Calculated properties

| crystal | symmetry | functional | remark | formation energy referenced to the Immm phases of Ta$_3$B$_4$ and Ta$_3$Ga$_4$ [meV/atom] |
|---|---|---|---|---|
| B$_2$Ga$_2$Ta$_3$ | Immm, No. 71 | DFT-r2SCAN | doubtful: the cell and its end members may not have kept one structure | 201.9 |